compound  case  functional  remark  result
α-cristobalite SiO2(101) with 4.9 F per nm²  C atom (bonded to 3 H and N; one of 8 alike) of intact adsorbed Zr(NMe2)4, coverage 0.61 per nm²  r2SCAN+rVV10  at best metastable, as a reacted form is lower  minimum C–H bond length 1.09 Å; length of the longest carbon–hydrogen bond 1.10 Å; internuclear distance of the carbon-nitrogen bond 1.45 Å; height relative to the topmost heavy atom of the surface before adsorption 2.5 Å
Ru(0001) (clean surface)  C atom (in C3H9Si; bonded to 3 H and Si) of the adsorbed product of the step SiMe3(NMe2) → SiMe3* + NMe2*, surface coverage 0.99 nm⁻²  r2SCAN+rVV10  the product may have lower forms  minimum C–H bond length 1.09 Å; length of the longest carbon–hydrogen bond 1.10 Å; internuclear distance of the carbon-silicon bond 1.89 Å; height relative to the topmost heavy atom of the surface before adsorption 3.4 Å
bare α-Al2O3(0001)  C atom (bonded to 3 H and B; C-B 1.62 Å) of intact adsorbed BMe3, coverage 0.73 per nm²  r2SCAN+rVV10  -  minimum C–H bond length 1.09 Å; length of the longest carbon–hydrogen bond 1.10 Å; height relative to the topmost heavy atom of the surface before adsorption 2.3 Å
Ir(111) surface with a 1/4 ML (2×2) oxygen overlayer in fcc hollow sites  C atom (bonded to 3 H and N; C-N 1.48 Å; one of 2 alike) of intact adsorbed AlH3(NMe3), surface coverage 0.98 nm⁻²  r2SCAN+rVV10  at best metastable, as a reacted form is lower  minimum C–H bond length 1.09 Å; length of the longest carbon–hydrogen bond 1.10 Å; height relative to the topmost heavy atom of the surface before adsorption 2.8 Å
Mo(110) (clean surface)  C atom (in CH3; bonded to 3 H, and to 3 Mo of the surface) of reacted SiMe3F (split into C2H6FSi (on Mo) and CH3 (on Mo)), surface coverage 0.89 nm⁻²  r2SCAN+rVV10  other products may be lower  minimum C–H bond length 1.09 Å; length of the longest carbon–hydrogen bond 1.14 Å; distance from C to the nearest surface Mo atom 2.36 Å; longest C–Mo bond length to the surface 2.38 Å; height relative to the topmost heavy atom of the surface before adsorption 1.8 Å
Pt(111) surface with a 1/4 ML (2×2) oxygen overlayer in fcc hollow sites  C atom (in C9H9O3Ru; bonded to 3 H and C) of the adsorbed product of the step Ru(dmbd)(CO)3 → C9H9O3Ru* + H* (Ru(dmbd)(CO)3 dissociates at a C-H bond of one of the diene's methyls; dmbd = 2,3-dimethylbutadiene), surface coverage 0.94 nm⁻²  r2SCAN+rVV10  the program warned about the relaxation's electronic state; the product may have lower forms  minimum C–H bond length 1.09 Å; length of the longest carbon–hydrogen bond 1.10 Å; d_C-C 1.49 Å; height relative to the topmost heavy atom of the surface before adsorption 2.4 Å
(-111)-oriented monoclinic HfO2 after surface hydroxylation (2.3 × 10¹⁴ terminal and 2.3 × 10¹⁴ bridging OH groups/cm²)  C atom (in C6H19N3OTa; bonded to 3 H and N; one of 6 alike) of the adsorbed product of the step O-Ta(NMe2)4* + H2O → O-Ta(NMe2)3(OH)* + HNMe2 (earlier: Ta(NMe2)5 binds at O-H and loses NMe2 as HNMe2), surface coverage 0.76 nm⁻²  r2SCAN+rVV10  the product may have lower forms  minimum C–H bond length 1.09 Å; length of the longest carbon–hydrogen bond 1.10 Å; internuclear distance of the carbon-nitrogen bond 1.46 Å; height relative to the topmost heavy atom of the surface before adsorption 1.8 Å
hydroxylated monoclinic ZrO2(-111), with 4.5 bridging OH per nm²  C atom (in C10H31N5Ta; bonded to 3 H and N; one of 10 alike) of reacted Ta(NMe2)5 (turned into C10H31N5Ta (with H from the slab, on O)), coverage 0.75 per nm²  r2SCAN+rVV10  other products may be lower  minimum C–H bond length 1.09 Å; length of the longest carbon–hydrogen bond 1.10 Å; internuclear distance of the carbon-nitrogen bond 1.45 Å; height relative to the topmost heavy atom of the surface before adsorption 3.7 Å
hydroxylated hexagonal La2O3(0001) (10.0 OH/nm²)  C atom (in C6H17HfN2O; bonded to 2 H, N and C; one of 2 alike) of the adsorbed product of the step O-Hf(NEtMe)3* + H2O → O-Hf(NEtMe)2(OH)* + HNEtMe (earlier: Hf(NEtMe)4 binds at O-H and loses NEtMe as HNEtMe), surface coverage 0.83 nm⁻²  r2SCAN+rVV10  one of several forms of this termination; the surface is metastable, as it has a lower form; the product may have lower forms  minimum C–H bond length 1.10 Å; length of the longest carbon–hydrogen bond 1.11 Å; internuclear distance of the carbon-nitrogen bond 1.45 Å; d_C-C 1.53 Å; height relative to the topmost heavy atom of the surface before adsorption 3.6 Å
clean, distorted cubic TaN(100) surface  C atom (bonded to 3 H and N; one of 4 alike) of intact adsorbed Hf(NEtMe)4, surface coverage 0.65 nm⁻²  r2SCAN+rVV10  the thin slab distorts; the surface is metastable, as it has a lower form  minimum C–H bond length 1.09 Å; length of the longest carbon–hydrogen bond 1.10 Å; internuclear distance of the carbon-nitrogen bond 1.47 Å; height relative to the topmost heavy atom of the surface before adsorption 2.3 Å
dimerized Si(100) (2×1) fully covered by OH/H pairs, one per dimer, with the OH groups in line along one side of the row  C atom (in C12H31MoN4; bonded to 3 H and N; C-N 1.46 Å; one of 2 alike) of reacted Mo(NtBu)2(NMe2)2 (turned into C12H31MoN4 (with H from the slab, on O)), surface coverage 0.42 nm⁻²  r2SCAN+rVV10  the surface is metastable, as it has a lower form; other products may be lower  minimum C–H bond length 1.09 Å; length of the longest carbon–hydrogen bond 1.10 Å; height relative to the topmost heavy atom of the surface before adsorption 1.7 Å
zinc-blende ZnS(110) at 1 ML H2S (one per top Zn), a third of it split into SH and H  C atom (in C2H6Al; bonded to 3 H and Al; one of 2 alike) of the adsorbed product of the step S-H* + AlMe3 → S-AlMe2* + CH4, surface coverage 0.82 nm⁻²  r2SCAN+rVV10  the surface is metastable, as it has a lower form; the product may have lower forms  minimum C–H bond length 1.09 Å; length of the longest carbon–hydrogen bond 1.10 Å; internuclear distance of the carbon-aluminum bond 1.96 Å; height relative to the topmost heavy atom of the surface before adsorption 2.5 Å